HSE06 (relaxed in HSE06) + transition-state theory with r²SCAN prefactors gives interstitial H in amorphous InGaZnO4 (cooled at 3 K/ps) (remark: a learned potential made the glass; the activation energy is too high, to judge by measurements) a std. dev. over samples of the defect's diffusion activation energy, q = +1, 100–400 °C of 0.14 eV.